DFT results

| Formula | Symmetry | Case | Theory | Remark | E_form [eV atom⁻¹] | experiment |
|---|---|---|---|---|---|---|
| Cd2SSe | P4/mmm | - | rev-vdW-DF2 | - | -0.54 | - |
| HfNbV2S8 | P2/m | - | revPBE | doubtful: it includes the strain energy of another functional's geometry | -0.78 | - |
| TaPbSe2 | P-6m2 | - | DFT (PBEsol) | - | -0.68 | - |
| Ca2BiNbO6 | Amm2 | - | SevenNet-0 (machine-learned potential) | - | -2.41 | - |
| SnO₂ | P6₄22 | - | DFT (PBEsol) | - | -1.29 | SnO2 (tetragonal, P42/mnm): formation enthalpy = -580.7 kJ/mol (298 K) |
| Pb₂SnGe | P4̄m2 | - | MACE-MPA-0 (machine-learned potential) | - | 0.23 | - |
| GaSbSe₃ | - | freestanding sheet | AM05 | doubtful: it includes the strain energy of another functional's geometry | -0.34 | - |
| LiAlTe2 | R3m | - | MACE-MPA-0 (machine-learned potential) | - | -0.64 | - |